Relaxed structures from a DFT study of Co on Al's site at the threading screw (c-type) dislocation in AlN (P63mc)

They can include metastable forms and reference structures, such as a clean host or a free molecule. Learned potentials proposed many of the starting structures, and made any amorphous part.

The defect in the dipole's cell (Al335CoN336, net moment 4 μB), relaxed in r2SCAN:
672
Lattice="17.0646 -18.8737 2.4891 20.2065 18.8737 -2.4891 0 0 9.9566" pbc="T T T"
N 26.645 11.683 -1.414
N 15.858 14.312 -1.35
N 17.383 11.667 -1.34
N 20.462 11.691 -1.208
N 23.554 11.694 -1.234
N 18.912 14.403 -1.103
Al 14.231 9.888 -1.033
N 22.007 14.403 -1.047
Al 26.671 9.882 -0.87
Al 15.802 7.222 -0.83
Al 17.354 9.88 -0.772
Al 15.801 12.533 -0.839
N 20.445 17.107 -0.788
Al 18.902 7.189 -0.651
Al 25.116 7.191 -0.744
Al 20.454 9.886 -0.656
Al 23.561 9.888 -0.69
Al 25.119 12.579 -0.673
Al 17.348 4.504 -0.559
Al 22.009 7.189 -0.622
Al 18.9 12.581 -0.629
Al 22.008 12.583 -0.574
Al 20.454 4.496 -0.468
Al 23.571 4.492 -0.521
Al 17.335 15.255 -0.518
Al 20.452 15.274 -0.387
Al 18.903 1.809 -0.233
Al 22.016 1.805 -0.224
N 34.382 1.808 -0.219
N 4.913 4.507 -0.106
N 31.245 1.851 0.05
Al 1.803 0.884 0.097
Al 4.898 0.884 0.094
N 7.979 4.616 0.095
Al 14.119 -0.921 0.199
Al 35.967 0.878 0.155
N 9.334 2.076 0.173
N 32.843 4.522 0.233
Al 26.561 -0.935 0.286
Al 7.94 0.929 0.251
Al 32.795 0.882 0.283
N 9.598 7.208 0.398
Al 15.769 -3.578 0.495
Al 25.077 -3.599 0.518
Al 6.454 3.597 0.482
N 11.156 9.893 0.535
N 11.067 -4.499 0.603
N 29.78 -4.515 0.636
N 11.159 4.505 0.585
Al 29.672 -1.516 0.709
Al 11.064 1.502 0.673
N 29.72 4.5 0.696
Al 12.667 -3.526 0.826
Al 7.98 6.351 0.805
N 12.71 7.206 0.754
Al 26.6 -6.349 0.882
Al 28.071 -3.78 0.928
Al 31.325 3.532 0.92
Al 9.448 3.774 0.881
N 28.191 7.191 0.887
N 14.261 9.901 0.869
N 12.873 1.963 1.037
N 26.635 9.877 1.03
N 7.979 -4.485 1.059
N 31.475 -1.986 1.073
N 26.622 4.487 1.128
N 14.282 4.555 1.093
N 15.818 7.212 1.071
N 17.364 9.9 1.127
N 15.814 12.601 1.056
Al 11.133 -6.283 1.183
N 9.562 -1.735 1.225
Al 11.119 6.306 1.162
N 18.903 7.183 1.25
N 25.084 7.187 1.153
N 20.452 9.895 1.244
N 23.543 9.896 1.211
N 25.092 12.596 1.229
Al 9.574 -8.988 1.325
Al 29.738 -6.302 1.255
N 4.902 -4.475 1.349
N 28.199 1.744 1.265
N 17.346 4.474 1.341
Al 29.783 6.281 1.291
N 21.996 7.184 1.28
Al 12.674 9.001 1.309
N 18.908 12.61 1.27
N 21.999 12.603 1.326
N 20.443 4.473 1.434
N 23.543 4.476 1.382
N 17.351 15.321 1.374
Al 9.566 -3.616 1.514
N 6.428 -1.774 1.531
Al 28.223 8.981 1.472
Al 14.224 11.696 1.457
N 20.449 15.305 1.511
Al 8.017 -6.299 1.555
Al 31.328 -3.71 1.591
N 15.77 1.749 1.577
N 25.066 1.775 1.567
Al 28.21 3.618 1.58
Al 12.705 3.683 1.556
Al 14.237 6.346 1.57
Al 26.662 6.297 1.642
Al 15.787 9.009 1.613
N 3.348 -1.769 1.673
N 34.381 -1.757 1.653
N 18.88 1.768 1.668
N 21.984 1.77 1.677
Al 25.106 8.983 1.72
Al 17.34 11.691 1.739
Al 26.653 11.652 1.669
Al 15.751 14.399 1.717
Al 17.335 6.297 1.809
Al 18.894 8.989 1.795
Al 22.001 8.989 1.833
Al 23.555 11.683 1.843
Al 6.469 -3.609 1.919
Al 15.773 3.607 1.912
Al 20.445 6.292 1.91
Al 23.554 6.293 1.861
Al 20.446 11.687 1.868
N 17.302 -0.93 1.99
N 20.423 -0.924 1.98
N 23.524 -0.931 2.014
N 1.794 0.924 1.998
N 4.899 0.931 1.999
N 35.945 0.925 2.049
Al 25.107 3.608 1.963
Al 18.881 14.384 1.975
Al 22 14.378 2.029
Al 3.358 -3.601 2.079
N 14.095 -0.976 2.119
N 26.562 -0.941 2.149
N 7.945 0.943 2.116
Al 18.884 3.601 2.073
Al 21.995 3.6 2.088
Al 32.7 -1.035 2.237
Al 7.881 -0.884 2.226
Al 10.669 -0.714 2.205
Al 29.331 0.743 2.234
Al 14.137 0.947 2.186
N 32.739 0.902 2.247
N 18.867 -14.376 2.338
N 18.872 -3.611 2.259
N 21.985 -3.613 2.276
Al 4.892 -0.91 2.34
Al 17.316 0.91 2.334
Al 26.523 0.884 2.262
Al 20.438 17.07 2.281
N 15.746 -14.373 2.439
N 20.429 -6.295 2.439
N 15.753 -3.617 2.39
N 25.097 -3.623 2.424
N 29.565 -0.983 2.444
Al 1.795 -0.91 2.382
Al 35.943 -0.915 2.384
Al 20.43 0.909 2.367
Al 23.525 0.909 2.357
N 10.974 1.003 2.435
N 6.472 3.623 2.388
N 17.315 -11.687 2.521
N 20.425 -11.679 2.487
N 18.874 -8.989 2.522
N 17.319 -6.298 2.494
N 23.544 -6.304 2.533
N 23.522 -11.646 2.604
N 15.768 -8.999 2.637
N 21.98 -8.978 2.552
N 14.204 -11.671 2.703
N 25.099 -8.996 2.73
N 14.209 -6.337 2.694
N 12.638 -3.68 2.731
Al 15.742 -1.767 2.728
Al 18.869 -1.781 2.664
Al 21.975 -1.783 2.681
Al 3.35 1.782 2.68
N 9.553 3.7 2.74
N 8.025 6.329 2.705
N 26.646 -6.326 2.781
N 28.178 -3.695 2.787
Al 25.054 -1.788 2.804
Al 34.386 1.75 2.81
Al 6.433 1.787 2.776
N 31.292 3.664 2.825
Al 17.319 -15.295 2.887
Al 20.421 -15.295 2.86
N 12.644 -8.989 2.892
Al 20.428 -4.478 2.912
Al 18.876 -12.597 3.038
N 11.079 -11.675 3.006
Al 17.328 -4.478 2.968
Al 23.53 -4.485 2.996
Al 9.491 1.854 3.046
Al 4.906 4.486 2.97
Al 14.214 -15.296 3.063
Al 15.775 -12.595 3.145
Al 21.97 -12.586 3.081
Al 17.334 -9.897 3.149
Al 20.427 -9.886 3.109
Al 18.882 -7.183 3.072
Al 21.976 -7.177 3.097
N 11.085 -6.301 3.084
Al 28.105 -1.85 3.078
N 11.16 6.282 3.063
Al 23.514 -9.869 3.222
N 9.535 -8.988 3.224
Al 15.792 -7.202 3.197
N 29.777 -6.277 3.156
Al 14.243 -4.536 3.178
Al 7.976 4.526 3.226
N 29.738 6.297 3.193
N 12.712 8.978 3.209
Al 14.232 -9.886 3.333
Al 25.07 -7.197 3.274
Al 26.605 -4.52 3.28
Al 12.726 -1.956 3.317
Al 32.891 4.529 3.271
Al 12.675 -12.578 3.393
N 9.423 -3.723 3.384
Al 31.366 1.941 3.419
N 28.193 8.989 3.372
N 14.269 11.684 3.355
Al 26.634 -9.874 3.469
Al 12.68 -7.199 3.482
N 7.957 -6.329 3.456
N 31.317 -3.564 3.46
N 12.672 3.527 3.453
N 28.076 3.715 3.455
N 14.251 6.276 3.464
N 26.611 6.328 3.543
Al 9.567 7.198 3.468
N 15.81 8.981 3.511
Al 11.124 -9.893 3.631
Al 28.188 -7.183 3.574
N 25.082 8.995 3.62
Al 11.128 9.897 3.615
N 17.369 11.686 3.634
N 26.636 11.671 3.569
N 15.841 14.402 3.602
Al 11.101 -4.511 3.669
Al 29.722 -4.479 3.745
Al 11.075 4.501 3.683
N 17.35 6.271 3.707
N 18.907 8.978 3.694
N 21.998 8.985 3.735
N 23.55 11.699 3.744
Al 9.568 -7.207 3.841
N 6.428 -3.576 3.828
N 10.962 -1.371 3.801
N 15.788 3.564 3.802
Al 29.749 4.505 3.76
N 20.446 6.274 3.81
N 23.536 6.278 3.764
Al 12.665 7.196 3.843
N 20.458 11.693 3.77
N 29.609 1.346 3.868
N 25.073 3.576 3.873
Al 14.228 9.893 3.946
N 18.914 14.402 3.876
N 22.011 14.405 3.931
N 3.338 -3.572 3.978
N 18.887 3.573 3.971
N 21.983 3.572 3.988
Al 28.218 7.201 3.956
N 7.901 -0.867 4.073
N 14.129 0.867 4.1
N 26.542 0.866 4.113
Al 14.2 4.491 4.147
Al 15.777 7.195 4.147
Al 26.663 9.877 4.112
Al 15.79 12.588 4.113
Al 7.967 -4.594 4.175
Al 9.286 -2.054 4.207
Co 30.93 -1.611 4.196
N 4.878 -0.877 4.239
N 32.738 -0.816 4.229
N 17.311 0.877 4.227
Al 26.612 4.587 4.241
Al 25.092 7.217 4.236
Al 17.34 9.887 4.2
N 20.472 17.108 4.183
N 1.788 -0.878 4.28
N 35.945 -0.87 4.276
N 20.426 0.88 4.266
N 23.516 0.876 4.256
Al 12.465 1.769 4.257
Al 27.93 2.039 4.266
Al 18.886 7.189 4.325
Al 20.447 9.888 4.321
Al 23.553 9.896 4.289
Al 18.897 12.581 4.349
Al 25.118 12.582 4.306
Al 4.9 -4.503 4.427
Al 17.316 4.495 4.416
Al 21.995 7.194 4.357
Al 22.006 12.586 4.404
Al 20.434 4.497 4.51
Al 23.54 4.502 4.46
Al 17.349 15.272 4.454
N 15.808 -1.823 4.623
N 18.896 -1.81 4.563
N 22.009 -1.81 4.582
N 3.376 1.809 4.58
Al 15.71 1.804 4.597
Al 20.459 15.276 4.587
Al 6.43 -1.808 4.667
N 25.146 -1.811 4.707
Al 34.365 -1.801 4.67
N 6.515 1.809 4.678
Al 18.864 1.807 4.738
Al 25.065 1.807 4.698
N 34.44 1.827 4.707
N 17.31 -15.264 4.786
N 20.424 -15.262 4.76
N 20.445 -4.498 4.813
Al 3.343 -1.808 4.756
Al 21.977 1.807 4.76
N 18.876 -12.579 4.938
N 17.334 -4.506 4.867
N 23.569 -4.501 4.9
N 28.327 -1.851 4.938
N 9.695 1.858 4.903
N 4.937 4.498 4.872
N 14.189 -15.273 4.957
N 15.759 -12.58 5.044
N 21.986 -12.57 4.982
N 17.329 -9.897 5.049
N 20.436 -9.883 5.01
N 18.886 -7.194 4.972
N 21.997 -7.186 4.998
N 23.544 -9.874 5.121
N 15.79 -7.226 5.096
N 14.268 -4.613 5.074
N 12.914 -2.073 5.15
Al 17.351 -0.882 5.062
Al 20.447 -0.884 5.058
Al 23.562 -0.882 5.099
Al 1.819 0.885 5.075
Al 4.933 0.881 5.082
Al 35.992 0.886 5.123
N 8.056 4.516 5.117
Al 17.308 -17.095 5.191
N 14.211 -9.878 5.231
N 25.113 -7.2 5.171
N 26.691 -4.514 5.171
Al 14.308 -0.926 5.225
Al 26.755 -0.923 5.216
Al 8.127 0.924 5.181
N 32.907 4.615 5.17
N 12.653 -12.543 5.285
Al 18.893 -3.578 5.338
N 31.536 2.08 5.253
Al 18.873 -14.396 5.416
N 26.671 -9.884 5.368
N 12.65 -7.205 5.384
Al 21.997 -3.579 5.353
Al 32.942 0.961 5.354
N 9.611 7.195 5.366
Al 15.768 -14.401 5.514
N 11.092 -9.888 5.531
N 28.242 -7.193 5.472
Al 20.437 -6.276 5.517
Al 15.795 -3.594 5.456
Al 25.106 -3.581 5.513
Al 6.478 3.58 5.476
N 11.158 9.882 5.514
Al 17.332 -11.698 5.598
Al 20.426 -11.687 5.565
Al 18.885 -8.986 5.599
Al 21.978 -8.975 5.633
Al 17.343 -6.285 5.568
Al 23.541 -6.278 5.614
N 11.089 -4.501 5.568
N 29.826 -4.477 5.643
N 11.179 4.501 5.576
Al 23.514 -11.668 5.691
Al 15.798 -9.002 5.717
N 9.539 -7.199 5.742
Al 11.185 -1.497 5.651
Al 29.813 1.502 5.742
N 29.729 4.505 5.664
N 12.707 7.191 5.74
Al 14.236 -11.675 5.775
Al 25.083 -8.984 5.809
Al 14.27 -6.347 5.787
Al 28.216 -3.522 5.85
Al 9.58 3.53 5.802
Al 8.019 6.295 5.776
N 14.263 9.882 5.845
Al 26.645 -6.29 5.853
Al 12.801 -3.769 5.86
N 28.187 7.209 5.858
Al 12.68 -8.994 5.97
N 9.375 -1.959 6.019
Al 31.439 3.777 5.965
N 14.269 4.486 6.029
N 15.812 7.188 6.043
N 26.645 9.901 6.012
N 15.849 12.541 6.013
Al 11.126 -11.681 6.091
Al 11.131 -6.3 6.148
N 7.967 -4.55 6.079
N 28.006 1.957 6.082
N 26.607 4.553 6.146
N 25.079 7.211 6.137
N 17.371 9.874 6.099
Al 29.747 -6.265 6.24
N 12.685 1.738 6.196
Al 11.116 6.286 6.152
N 18.905 7.176 6.226
N 20.456 9.892 6.223
N 23.545 9.905 6.19
N 25.105 12.608 6.205
Al 9.575 -8.992 6.3
N 4.901 -4.469 6.327
N 17.347 4.476 6.319
Al 29.777 6.305 6.259
N 21.997 7.184 6.258
Al 12.676 8.988 6.287
N 18.919 12.596 6.251
N 22.008 12.604 6.304
N 31.44 -1.663 6.374
N 20.448 4.471 6.411
N 23.543 4.473 6.361
Al 14.239 11.672 6.425
N 17.386 15.302 6.362
Al 9.544 -3.678 6.54
Al 31.334 -3.555 6.521
N 15.818 1.776 6.501
Al 12.682 3.62 6.485
Al 14.231 6.301 6.523
Al 28.229 8.997 6.451
N 20.472 15.303 6.487
Al 8.012 -6.34 6.557
N 34.47 -1.76 6.566
N 6.478 -1.745 6.563
N 25.108 1.748 6.596
N 18.897 1.77 6.64
Al 28.182 3.679 6.613
Al 26.657 6.341 6.643
Al 15.788 8.989 6.585
Al 26.677 11.687 6.647
N 3.368 -1.765 6.657
N 22.001 1.767 6.661
Al 25.11 9.004 6.703
Al 17.362 11.654 6.715
Al 15.846 14.28 6.709
Al 17.337 6.295 6.786
Al 23.557 6.294 6.84
Al 18.901 8.978 6.773
Al 22.007 8.989 6.812
Al 20.459 11.682 6.847
Al 23.567 11.691 6.821
Al 6.475 -3.604 6.898
Al 15.779 3.611 6.889
Al 25.113 3.604 6.943
Al 20.449 6.29 6.888
N 17.348 -0.929 6.968
N 20.452 -0.924 6.959
N 23.571 -0.932 6.994
N 1.823 0.926 6.976
N 4.944 0.932 6.977
N 35.991 0.935 7.028
Al 18.89 3.601 7.047
Al 18.913 14.372 6.952
Al 22.02 14.379 7.008
N 17.325 -17.062 7.09
Al 3.364 -3.598 7.06
N 26.775 -0.979 7.135
N 14.303 -0.939 7.09
N 8.151 0.978 7.101
Al 22.001 3.598 7.07
N 18.888 -3.611 7.239
Al 8.112 -0.944 7.17
Al 11.575 0.721 7.179
Al 14.365 0.888 7.199
Al 26.729 0.936 7.211
N 32.948 0.963 7.205
N 18.881 -14.376 7.316
N 22.001 -3.614 7.253
Al 4.932 -0.908 7.322
Al 33.017 -0.876 7.287
Al 30.262 -0.66 7.28
Al 17.355 0.912 7.309
Al 20.448 0.909 7.346
Al 23.56 0.907 7.341
Al 20.478 17.064 7.268
N 15.768 -14.364 7.414
N 20.438 -6.298 7.417
N 15.777 -3.62 7.362
N 25.119 -3.621 7.408
N 11.275 -0.996 7.411
Al 1.82 -0.908 7.361
Al 36.002 -0.907 7.365
N 6.493 3.618 7.372
N 17.326 -11.683 7.498
N 20.437 -11.683 7.466
N 18.881 -8.99 7.5
N 21.99 -8.987 7.532
N 17.329 -6.3 7.469
N 23.552 -6.302 7.513
N 29.899 1.051 7.536
N 23.546 -11.677 7.587
N 15.777 -8.989 7.616
Al 18.897 -1.781 7.646
N 14.226 -11.642 7.675
N 25.105 -9.003 7.706
N 14.225 -6.323 7.688
N 26.661 -6.339 7.743
N 12.696 -3.695 7.72
Al 15.815 -1.784 7.749
Al 22.003 -1.784 7.656
Al 25.129 -1.772 7.741
Al 3.379 1.783 7.655
Al 6.505 1.769 7.712
N 9.609 3.681 7.708
N 8.037 6.337 7.668
Al 20.436 -15.296 7.837
N 28.234 -3.682 7.754
Al 34.468 1.797 7.836
N 31.344 3.709 7.826
Al 17.332 -15.293 7.864
N 12.648 -8.98 7.87
Al 17.343 -4.483 7.943
Al 20.441 -4.479 7.891
Al 14.236 -15.271 8.027
Al 18.884 -12.596 8.016
N 11.089 -11.662 7.994
N 11.09 -6.275 8.05
Al 23.543 -4.48 7.978
Al 12.756 -1.849 8.022
Al 4.918 4.479 7.951
Al 15.786 -12.584 8.119
Al 21.982 -12.595 8.062
Al 17.34 -9.894 8.128
Al 20.433 -9.89 8.088
Al 18.889 -7.185 8.05
Al 21.984 -7.181 8.075
N 29.784 -6.306 8.14
Al 31.41 1.871 8.142
N 11.163 6.301 8.054
Al 23.527 -9.888 8.197
N 9.539 -8.968 8.202
Al 15.803 -7.196 8.184
Al 25.079 -7.203 8.243
Al 14.272 -4.52 8.205
Al 26.631 -4.536 8.209
Al 8.004 4.538 8.155
N 29.74 6.287 8.159
N 12.713 8.985 8.187
Al 14.242 -9.868 8.313
Al 28.151 -1.956 8.327
Al 9.52 1.959 8.296
Al 32.924 4.533 8.301
N 14.27 11.672 8.327
Al 12.712 -12.524 8.378
Al 26.636 -9.889 8.444
N 31.451 -3.728 8.408
N 9.577 -3.521 8.438
N 12.824 3.725 8.356
N 14.292 6.329 8.425
N 28.196 8.982 8.351
Al 12.684 -7.188 8.455
N 7.998 -6.27 8.452
N 28.219 3.535 8.509
N 26.648 6.278 8.538
Al 9.567 7.198 8.452
N 15.823 8.994 8.487
Al 11.126 -9.877 8.612
Al 28.19 -7.196 8.553
Al 11.147 4.513 8.642
N 25.096 8.982 8.6
Al 11.123 9.885 8.593
Al 11.174 -4.494 8.666
Al 29.777 -4.513 8.692
N 17.364 6.278 8.689
N 23.55 6.27 8.739
N 18.917 8.973 8.674
N 22.006 8.981 8.713
Al 9.585 -7.186 8.832
N 6.46 -3.56 8.789
N 29.901 -1.367 8.832
N 11.284 1.375 8.777
N 15.82 3.577 8.799
N 25.104 3.563 8.834
Al 29.815 4.504 8.759
N 20.458 6.271 8.789
Al 12.681 7.207 8.81
N 18.909 3.573 8.947
Al 28.232 7.191 8.946
N 3.361 -3.571 8.959
N 14.344 0.87 9.046
N 22.005 3.571 8.968
Al 8.049 -4.485 9.133
N 8.12 -0.864 9.085
N 32.983 -0.865 9.139
N 26.745 0.862 9.123
Al 14.281 4.596 9.145
Al 31.585 -2.058 9.216
Al 9.785 -1.764 9.243
N 4.937 -0.875 9.215
N 17.368 0.878 9.208
N 20.457 0.88 9.244
N 23.571 0.875 9.234
Al 12.961 2.057 9.181
Al 26.686 4.49 9.201
N 1.82 -0.879 9.26
N 36.001 -0.879 9.267
Al 28.403 1.764 9.272
Al 4.932 -4.491 9.403
N 18.867 -1.808 9.546
Al 6.538 -1.801 9.583
N 21.979 -1.813 9.554
N 25.063 -1.829 9.635
N 3.351 1.811 9.554
N 6.44 1.826 9.608
Al 15.817 1.81 9.638
Al 25.167 1.8 9.62
N 20.438 -15.262 9.737
Al 3.384 -1.806 9.728
N 15.729 -1.808 9.651
Al 34.452 -1.816 9.706
N 17.326 -15.258 9.765
N 17.308 -4.497 9.846
N 20.428 -4.498 9.791
N 14.218 -15.245 9.932
N 18.879 -12.575 9.917
N 23.54 -4.51 9.877
N 12.547 -1.855 9.88
N 15.767 -12.566 10.021
N 21.989 -12.577 9.962
N 17.323 -9.885 10.028
N 20.432 -9.884 9.988
N 18.874 -7.19 9.952
N 21.984 -7.191 9.974
Al 20.427 -0.884 10.036
N 23.536 -9.883 10.095
N 15.765 -7.195 10.081
N 25.084 -7.233 10.142
N 26.602 -4.623 10.105
N 14.189 -4.514 10.096
Al 17.313 -0.879 10.052
Al 23.521 -0.886 10.066
Al 17.339 -17.088 10.172
N 14.209 -9.869 10.212
N 27.947 -2.089 10.161
N 12.667 -12.541 10.277
N 26.665 -9.889 10.346
Al 18.875 -3.576 10.316
Al 21.979 -3.58 10.332
Al 18.884 -14.392 10.394
N 12.636 -7.194 10.353
Al 15.787 -14.382 10.493
Al 20.429 -11.688 10.543
N 11.091 -9.884 10.509
N 28.221 -7.211 10.456
Al 20.428 -6.275 10.495
Al 17.335 -11.688 10.577
Al 18.881 -8.981 10.578
Al 21.974 -8.977 10.608
Al 17.331 -6.276 10.551
Al 23.527 -6.287 10.588
Al 23.518 -11.674 10.661
Al 15.788 -8.982 10.697
N 9.542 -7.191 10.729
Al 14.244 -11.666 10.762
Al 25.07 -9.002 10.786
Al 14.229 -6.292 10.759
Al 12.678 -8.982 10.949
Al 11.128 -11.679 11.064
N 17.304 -17.063 12.073
